First-principles data

[DFT-r2SCAN] Co6P4Ti (P-6m2), S_P (6-fold site), 1 out of 12: density of states within about 0.4 eV of the Fermi level = 0.785 states/eV per atom
[DFT-HSE06] Lu6Al2N (Fm-3m): density of states within about 0.4 eV of the Fermi level = 0.644 states/eV per atom
[r2SCAN+D3(BJ)] 1T-Se2V, Nb_V, 1 out of 9: density of states within about 0.4 eV of the Fermi level = 0.498 states/eV per atom, spin polarisation near the Fermi level = 73.62 %, net spin moment of the cell = 9.531 μB, largest spin moment on one atom = 1.397 μB
[DFT-HSE06] MgSn9Y2 (P4/mmm), neutral O_i, 24-atom supercell: density of states within about 0.4 eV of the Fermi level = 0.393 states/eV per atom
[DFT-HSE06] AlCuS4Ti (Imma), neutral Va_S (next to 1 Al, 1 Cu and 2 Ti), 28-atom supercell: density of states within about 0.4 eV of the Fermi level = 0.160 states/eV per atom
[HSE12s] FeSi-type AlPd, vanadium-on-Pd substitution, 12.5% V doping: density of states within about 0.4 eV of the Fermi level = 0.222 states/eV per atom, spin polarisation near the Fermi level = 13.37 %, net spin moment of the cell = 3.691 μB, largest spin moment on one atom = 2.745 μB
[r2SCAN+SOC] AgAu5Pd2 (Pbam), Cu_Au (site 1 of 3), 1 out of 20: density of states within about 0.4 eV of the Fermi level = 0.329 states/eV per atom
[DFT-HSE06] C4Hf3V (Pm-3m), Ti_Hf, 1 out of 12: density of states within about 0.4 eV of the Fermi level = 0.242 states/eV per atom
[GFN1-xTB (tight binding)] Mo4NbSSe9, neutral Nb_Mo (next to 6 Se) in a sheet, 30-atom supercell: density of states within about 0.4 eV of the Fermi level = 0.734 states/eV per atom
[DFT-HSE06] CaPdRhGe2 (I-4m2), neutral Pd vacancy, 25-atom cell: density of states within about 0.4 eV of the Fermi level = 0.368 states/eV per atom
[LAK] Br2ClI3Rb2W (Cm): density of states within about 0.4 eV of the Fermi level = 0.745 states/eV per atom
[DFT-r2SCAN] NbO6Ta2 (P42/mnm), neutral Va_Nb, 36-atom supercell: density of states within about 0.4 eV of the Fermi level = 0.176 states/eV per atom
[DFT-HSE06] Ir6MnTi5 (P2/m), Hf_Ti (next to 8 Ir and 4 Ti), 1 out of 10 (remark: not the ground state): density of states within about 0.4 eV of the Fermi level = 0.316 states/eV per atom, spin polarisation near the Fermi level = -0.57 %, net spin moment of the cell = 9.932 μB, largest spin moment on one atom = 4.283 μB
[DFT-r2SCAN] MgZr3N (Pmmm), neutral Zr vacancy (site 2 of 2), 30-atom cell: density of states within about 0.4 eV of the Fermi level = 0.629 states/eV per atom
[DFT-PBEsol] NO5Sc5 (C2/m): density of states within about 0.4 eV of the Fermi level = 0.236 states/eV per atom, shear modulus (Hill average) = 116.2 GPa, Young's modulus (Hill average) = 287.0 GPa, Poisson's ratio (Hill average) = 0.234, longitudinal speed of sound in a polycrystal = 8.908 km/s, transverse speed of sound in a polycrystal = 5.246 km/s
[DFT-r2SCAN] Nb2Si6W (C222), neutral Va_W, 36-atom supercell: density of states within about 0.4 eV of the Fermi level = 0.301 states/eV per atom